Formula & Space group & System & Functional & Remark & Result \\
\hline
Zn4P6N12Se & I-43m & neutral N vacancy, 46-atom cell & HSE & - & computed widest gap near the Fermi level 1.623 eV; computed gap between filled and empty levels 1.623 eV; net spin moment of the cell 1 μB; largest spin moment on one atom 0.126 μB \\
Rh2Sn3Pb & Fmm2 & - & LDA & doubtful: it includes the strain energy of another functional's geometry & energy of mixing from RhSn2 and RhPb2 in the I4/mcm structure 13.33 meV/atom \\
BaLa2Pt & R-3m & (11-20) surface, 10.6 Å film & r2SCAN+SOC & - & surface energy 0.70 J/m² \\
In3GaAs4 & Cm & Pb substituting for Ga (site 1 of 2), 1 in 6 & LDA & doubtful: it includes the strain energy of another functional's geometry & substitution energy 0.99 eV \\
Ga4AlAsSb4 & R3m & Cd substituting for Al, 1 in 4 & LDA & - & density of states within about 0.4 eV of the Fermi level 0.139 states/eV per atom \\
WPtAu & P4/nmm, no. 129 & (001)-oriented surface, 12.3 Å slab & vdW-DF3-opt2 & - & computed band gap 0.00 eV \\
Ir$_{4}$Ru$_{5}$ & I4/mmm, no. 139 & - & PBEsol+DMFT & - & largest lasting moment of a d shell in the paramagnet 0.113 μB; largest instantaneous moment of a d shell 1.573 μB; mass enhancement of the quasiparticles 1.120 \\
Zr3In & - & (0001) film, about 10 Å thick, with Sn for the outermost In & HSE & - & density of states within about 0.2 eV of the Fermi level 0.999 states/eV per atom \\
BeZnS2 & I-42d & - & HSE & - & volume 16.8 Å³ per atom \\
ZrSnS$_{4}$ & C2/m, no. 12 & 2D sheet, 1L nanosheet & rev-vdW-DF2 & - & ionization potential 6.80 eV \\
Ge4Se3Te & Pm & neutral Se vacancy (site 1 of 3), 32-atom cell, from the pure elements & r2SCAN+rVV10 & - & defect formation energy 2.56 eV \\
Ta$_{2}$Mo & I4/mmm, no. 139 & (110)-oriented surface, 11.3 Å slab & LDA & - & density of states within about 0.2 eV of the Fermi level 0.894 states/eV per atom \\
CsCl-type GdCu & - & - & r²SCAN & - & energy of formation -0.14 eV per atom \\
ordered CdS$_{0.625}$Te$_{0.375}$ & Cm, no. 8 & neutral vacant tellurium site (site 3 of 3), supercell of 32 atoms & HSE & - & mean outward shift of the defect site's first shell of neighbours -0.314 Å; largest shift of a host atom 0.740 Å \\
Cr$_{3}$Ge & Pm$\bar{3}$n, no. 223 & substitutional lead impurity at the germanium site, 1 out of 8 & SevenNet-l3i5 (machine-learned potential) & - & substitution energy 2.89 eV \\
Nb$_{10}$Ge$_{7}$ & P$\bar{3}$1m, no. 162 & neutral vacant niobium site (site 3 of 3), supercell of 34 atoms & HSE & - & density of states within about 0.4 eV of the Fermi level 0.401 states/eV per atom \\
BaCaZnP$_{2}$ & Cmc2$_{1}$, no. 36 & (100)-oriented surface, 6.3 Å slab & HSE12s+SOC & - & electron affinity 2.61 eV \\
Hf$_{3}$Ti$_{2}$In$_{3}$ & P6$_{3}$/mcm, no. 193 & substitutional magnesium impurity at the indium site, dopant: Mg, 8.33% & r²SCAN & - & lattice constant a 8.273 Å; lattice constant c 5.574 Å; mean distance from the doped site to its 11 nearest neighbours 2.992 Å; change in volume per atom -0.021 % \\
La$_{4}$YSc$_{3}$O$_{12}$ & P$\bar{1}$, no. 2 & - & MACE-MPA-0 (machine-learned potential) & - & highest zone-centre vibration of the computed cell 620.4 cm⁻¹; energy of mixing from LaScO3 and LaYO3 in the Pnma structure 11.62 meV/atom \\
Na$_{3}$AlAs$_{2}$ & Ibam, no. 72 & substitutional selenium impurity at the arsenic site, 1 out of 16 & HSE & doubtful: the moment doesn't fit the electron count, so bands are partly filled on this k-mesh & computed widest gap near the Fermi level 1.378 eV; computed gap between filled and empty levels 0.000 eV; net spin moment of the cell 0.749 μB; largest spin moment on one atom 0.037 μB \\
Ca$_{2}$PF & Pmmn, no. 59 & (100)-oriented surface, 9.6 Å slab & optB88-vdW & - & computed band gap 0.00 eV \\
Ta$_{10}$W & C2/m, no. 12 & - & r²SCAN & - & density of states within about 0.4 eV of the Fermi level 1.170 states/eV per atom \\
BaRu$_{2}$As$_{2}$ & - & (101)-oriented film, thickness ≈ 8 Å, indices referred to the ordered cell, Sb substituted for the outermost As & r²SCAN & - & work function 4.43 eV \\
ordered Zr$_{0.5}$Ti$_{0.5}$Si$_{2}$ & Pmma, no. 51 & (110)-oriented surface, 7.6 Å slab & PET-OMAD-S (machine-learned potential) & - & surface energy 1.79 J/m² \\